Computed values

hexagonal Zr-Pb compound Zr3Pb (#194) | PET-OMAD-S (machine-learned potential) | formation energy -0.25 eV per atom
triclinic SnGe7Si4 (#1) | r²SCAN | formation energy 0.04 eV per atom
orthorhombic Ti-Ta-Al compound TiTaAl2 (#65) | LDA | formation energy -0.34 eV per atom
trigonal V-W compound V2W (#164) | RPA@r²SCAN | formation energy -0.05 eV per atom
rhombohedral Ba2SbCl (#166) | PBEsol | formation energy -1.63 eV per atom
hexagonal La-Pd-Pb compound LaPdPb (#186) | PBEsol | formation energy -0.70 eV per atom
monoclinic BaSrZnO2Br2 (#8) | r²SCAN+D4 (remark: doubtful: it includes the strain energy of another functional's geometry) | formation energy -2.49 eV per atom
CaPtP (P-6m2) | WC | formation energy -1.16 eV per atom
trigonal Cd4SSeTe2 (#156) | HSE06 | formation energy -0.65 eV per atom
tetragonal GaB4P4Sb (#82) | LDA (remark: doubtful: it includes the strain energy of another functional's geometry) | formation energy -0.19 eV per atom
tetragonal Pt-Ni-Ru compound Pt2NiRu5 (#139) | MS0 (remark: doubtful: it includes the strain energy of another functional's geometry) | formation energy 0.11 eV per atom
tetragonal CaLa2SnN (calcium lanthanum tin nitride) (#123) | r²SCAN | formation energy -1.15 eV per atom